Calculated properties

Task: estimate the HLE17 result for MgC2 [P42/mnm] (+1.5% isotropic strain within the (100) plane) (remark: doubtful).
Answer: hole mass (harmonic mean over directions) 2.664 m_e

Task: estimate the MS-PBEl result for YO2 [I41/amd].
Answer: density of states within about 0.2 eV of the Fermi level 2.158 states/eV per atom and energy relative to the C2/m structure 535.9 meV/atom